Sr3SiCl2 (Immm), (100) surface, 12.2 Å film / TM / ionization energy 2.42 eV
orthorhombic MgH2OCl2 (100) (Pnma), 4.4 Å thick / N12-SX / ionization energy 8.08 eV
tetragonal Cs2MoOF5 (100) (I4mm), 6.4 Å thick / PBEsol / ionization energy 4.20 eV
GeSi3 (Pmmn), (100) surface, 9.7 Å film, hydrogen-capped / HSE06 / ionization energy 4.97 eV